Simulation summary

| Crystal | Functional | Remark | Volumetric mass density [g/cc] | Modulus of elasticity in tension [GPa] | Mean coordination | avg. bond length [angstrom] | Energy of formation [eV/atom] |
|---|---|---|---|---|---|---|---|
| amorphous Ge34Te50Se16 | r2SCAN+rVV10 | a learned potential made the glass | 5.149 | 20.190 | 2.690 | 2.602 | 0.001 |